With r2SCAN-L, we obtain for Pd3Au2In2 in R-3m, no. 166 an average DOS within approximately ±0.4 eV of the Fermi level of 0.342 states/eV per atom.
Calculations on the (110) surface of Sc4TiIr5 in P4/mmm (4.4 Å film) with HSEsol (remark: doubtful) yield an average DOS within approximately ±0.2 eV of the Fermi level of 0.382 states/eV per atom.
With PET-OMAD-S (machine-learned potential), we obtain for a neutral Pd-on-Te antisite (site 3 of 3) in PdTa2Te6 in C2/m (27-atom cell, from the pure elements) (remark: doubtful: it includes the strain energy of another functional's geometry) an E_form of 1.2 eV.
With r²SCAN, we obtain for the point defect Sc_{Zr} (next to 1 Al, 12 Ni and 3 Zr) in Zr3Ni8Al in Cm, no. 8 (1 in every 9 substituted) an average DOS within approximately ±0.4 eV of the Fermi level of 0.717 states/eV per atom.